MACE-MPA-0 (machine-learned potential) run on Mg1 Ti1 Zr2 (P4/mmm, #123) finished: bulk modulus B = 76 GPa